At the TASK level, interstitial H near SiO₂ on the (0001) and (000-1) faces of 4H-SiC (7.0 Å into the 4H-SiC from interface 2, the C face, (000-1), of 4H-SiC against SiO2, bonded to 1 C + 1 Si at charge +1, bonded to 4 Si at charge -1) (remark: one site in one model; shallow levels aren't counted) shows a stable charge with the Fermi level at the VBM of 4H-SiC of 1 e and a stable charge with the Fermi level at the CBM of 4H-SiC of -1 e.